First-principles data

DFT (PBEsol) run on Cs2NaBr3(11-20) surface (P-3m1, No. 164), t_film = 9.5 Å finished: electron affinity = 1.66 eV
AM05+U run on ScBi2FeO6 (R3) (remark: not the ground state) finished: largest spin moment on one atom = 4.259 μB